formula, case, functional, remark, ⟨ICOHP⟩ of N–Cu bonds for an added N atom bound to 5 Cu with at least one of them over 0.6 Å higher than itself [eV], "avg. N-Cu ICOBI bond order (added N bonded to 5 Cu, ≥1 of them over 0.6 Å above it)"
"N adsorbed on clean Cu(111), coverage 18.2 nm⁻²", 0.66 nm² cell, r2SCAN+rVV10, "a rebuilt layer, which a real surface needn't reach; from a provisional projection", -2.78, 0.35